Calculations on the reaction NH3* + F* → NH2* + HF* on Rh(111) precovered with 11.9 F per nm² (1.01 nm² cell) with harmonic transition-state theory on optB88-vdW//rev-vdW-DF2 (remark: the same calculation in rev-vdW-DF2 missed its lab check on clean surfaces' barriers; the barrier may be too high, as the path starts above the reactants' lowest state; the saddle has no imaginary mode on a rigid slab) yield a 200 °C forward rate constant per site at unit coverages, log10(k/s⁻¹) of -1.7, a 300 °C forward rate constant per site at unit coverages, log10(k/s⁻¹) of 1.0 and a 400 °C forward rate constant per site at unit coverages, log10(k/s⁻¹) of 2.8.

Calculations on an O atom (neighbours Ga at 1.81 Å (which has 3 O), Ga at 1.91 Å (4 O), In at 2.22 Å (5 O); 3.14 Å from the defect) at an O vacancy (charge +2; the missing O was bonded to 1 In and 1 Ga; nearest metals In at 2.4 Å, Ga at 2.5 Å, In at 3.0 Å, Ga at 3.3 Å and Zn at 3.3 Å) in amorphous InGaZnO4 of low density (4.75 g/cm³) with LAK with a full core hole on r2SCAN geometries (remark: such values missed their lab check; a learned potential made the glass; includes a lasting rearrangement of the glass) yield an O K-edge XAS onset shift vs. the same atom in the defect-free structure of -0.41 eV and an O K-edge XAS spectral centroid relative to that of the same atom in the absence of the defect of -0.09 eV.

Calculations on Ba-doped polar orthorhombic Hf0.5Zr0.5O2 (Pca2₁) with Ba on 3.12% of cation sites and charge-compensating vacancies on 1.56% of O sites ((001) film, -1% biaxial strain, one Zr16Hf15BaO63 SQS, lowest-barrier unconstrained switching path found, 32 f.u.) with r2SCAN meta-GGA (remark: not checked against measurements) yield a polarisation switching barrier of 33.1 meV per formula unit.

With HSE06-D3//r2SCAN+rVV10, we obtain for OH on AlN(10-10) with full NH2 coverage of the top Al atoms and full H coverage of the top N atoms (one per atom) (molecular adsorption, coverage 1.08 nm⁻²) (remark: not checked against measurements) an E_ads (negative for stable adsorption) of -0.75 eV.